DFT results

With HISS, we obtain for ZrIrSi [P21/m] (remark: doubtful: it includes the strain energy of another functional's geometry) a ΔE relative to P-62m of 25.82 meV per atom.